r2SCAN run on CuO₃₂Sr₁₅ (C2/m, No. 12), (010) slab finished: surface formation energy = 1.19 J m-2
HSE06 run on CuAu-ordered Ga₀.₅Al₀.₅N (P4̄m2, No. 115) finished: net magnetization = 0.00 μ_B/atom